Formula; Case; Method; Remark; Core-level O 1s binding-energy shift (relative to its element's mean in the defect-free film) [eV]
amorphous In-Ga-Zn-O (In:Ga:Zn = 10:1:1); "O atom (neighbours Zn at 1.99 Å (which has 4 O), In at 2.17 Å (5 O), In at 2.28 Å (6 O), In at 2.38 Å (6 O); 2.6 Å from the defect) at an O vacancy (charge +2; the missing O was bonded to 3 In; nearest metals In at 2.4 Å, In at 2.6 Å, In at 2.9 Å, In at 2.9 Å and Zn at 3.2 Å)"; LAK ΔSCF on r2SCAN geometries; "not checked against measurements; a learned potential made the glass; without the cell's charged background, about 0.2 eV higher per unit of positive charge"; 0.46
reduced-density amorphous InGaZnO4 (ρ = 4.75 g cm⁻³); "O atom (neighbours Ga at 1.82 Å (which has 4 O), In at 2.09 Å (4 O), In at 2.13 Å (3 O); 3.35 Å from the defect) at an O vacancy holding one H (charge -1; as H on metal; the missing O was bonded to 1 In, 1 Ga and 1 Zn; nearest metals In at 2.0 Å, Zn at 2.0 Å, Ga at 2.0 Å, Ga at 3.0 Å and Zn at 3.7 Å)"; LAK ΔSCF on r2SCAN geometries; "not checked against measurements; a learned potential made the glass; it may ionize in a larger cell; metals trap two of the electrons, and in HSE06 such forms are almost never as stable as charge +1; without the cell's charged background, about 0.2 eV higher per unit of positive charge"; -0.64